VMo$_{3}$N$_{4}$ [P$\bar{3}$m1, trigonal] | HSE06 | computed energy band gap 0.00 eV
AuAl [Pm$\bar{3}$m, cubic] | HSE06 | computed energy band gap 0.00 eV; vs experiment: AuAl (monoclinic B31, P21/m): band gap 0 eV (metallic, no gap)